DFT results

With PBEsol, we obtain for neutral gold on the niobium site in Nb2Pt9Au [P4/mmm] (pure-element reservoirs, 24-atom supercell) a formation energy E_f of 3.23 eV. With PET-MAD-S 1.6+D3(BJ) (machine-learned potential), we obtain for a neutral tellurium-site vacancy (site 2 of 6) in Cd3HgZn2Te6 [P1] (pure-element reservoirs, 36-atom supercell) a formation energy E_f of 2.25 eV. With MACE-MPA-0 (machine-learned potential), we obtain for a neutral Se-on-Pb antisite (site 5 of 5) in Pb4Se3Te [C2/m] (32-atom cell, from the pure elements) a formation energy E_f of 1.73 eV. Calculations on neutral palladium on the rhodium site in Rh2Pd7 [P-31m] (supercell size: 27 atoms, chemical potential limit: Pd-rich) with HSE06 (remark: doubtful: it includes the strain energy of another functional's geometry) yield a formation energy E_f of 0.04 eV.